First-principles data

Q: What does rev-vdW-DF2 give for a (110)-oriented surface of orthorhombic IrCuAl$_2$ in Cmme (10.8 Å film)?
A: The WF is 5.04 eV.